Simulation summary

PBEsol on HSE06 geometries run on sapphire (alumina), Ni-on-Al substitution, charge -1, spin 1, about C3 symmetry, nucleus: Ni with 6 O at 1.98 to 2.07 Å, part of the defect and with the most spin (remark: transition-metal guests' couplings missed their lab check; much of the isotropic part may be the PAW potential's error; the orbital term is left out, and may be large) finished: isotropic ⁶¹Ni hyperfine interaction = 58.4 MHz
PBEsol on HSE06 geometries run on silicon, Ni in an interstitial position neighboring substitutional Zn, charge 0, spin 1, about C3v symmetry, nucleus: Ni with 1 Zn at 2.30 Å and 6 Si at 2.48 to 2.59 Å, part of the defect and with the most spin (remark: transition-metal guests' couplings missed their lab check; the ground state is unsure; much of the isotropic part may be the PAW potential's error; the orbital term is left out, and may be large) finished: isotropic ⁶¹Ni hyperfine interaction = 19.2 MHz
PBEsol on HSE06 geometries run on aluminum nitride, Ni-on-Al substitution, charge -2, spin 1/2, about Cs symmetry, nucleus: Ni with 4 N at 2.06 to 2.18 Å, part of the defect and with the most spin (remark: transition-metal guests' couplings missed their lab check; much of the isotropic part may be the PAW potential's error; the orbital term is left out, and may be large) finished: isotropic ⁶¹Ni hyperfine interaction = 44.8 MHz